When BaOs2O6 (space group P-31m) is calculated with r2SCAN, the convex hull distance ΔE_hull is 36 meV per atom, the cohesive energy of the solid is 5.59 eV per atom, the mass density is 7.43 g/cm³ and the ΔH_f (incl. SOC) is -1.674 eV per atom.